{"formula": "H-covered Si(001)-2×1", "case": "band of the symmetric B-H stretch of BH2 bonded to two Ge (one mode per cell) at the reacting site after the step BH3(g) + H* → BH2* + H2(g) (at a surface Ge atom next to Ge), 2.4 nm² cell", "xc": "GGA-PBEsol", "remark": "not checked against measurements; the product may have lower forms", "IR band intensity per simulation cell (electric field along the surface normal) [km/mol]": 15}
{"formula": "OH-terminated amorphous SiO2 (4.1 OH nm⁻²)", "case": "band of the O-H stretch of hydrogen-bonded OH bonded to Si (the highest in wavenumber of 3 such; one mode per cell) at the reacting site before the step O-H* + O-SiMe2(NMe2)* → (O)2SiMe2* + HNMe2 (earlier: SiMe2(NMe2)2 binds at O-H and loses NMe2 as HNMe2), cell covering 1.5 square nanometres", "xc": "GGA-PBEsol", "remark": "not checked against measurements; one small patch, and a learned potential made the glass; rough, from few k-points", "infrared intensity per cell, sum of the two in-plane polarizations [km/mol]": 600}